Computed values

## peroxo species hosting self-trapped holes (charge state +2) in reduced-density a-InGaZnO<sub>4</sub> (4.75 g/cm³), averaged over VBM sites
DD-PBE0 results
remark: a learned potential made the glass; not checked against measurements, and a related check on crystals missed
(2+/0) charge transition level below the CBM: 2.56 eV
(2+/0) charge transition level above the VBM: 1.59 eV